Simulation summary

formula; symmetry; functional; net magnetization [μ_B/atom]
MgFeMo2O8; P1; r²SCAN+U; 0.00
sulvanite-type copper niobium sulfide; -; PBE; 0.00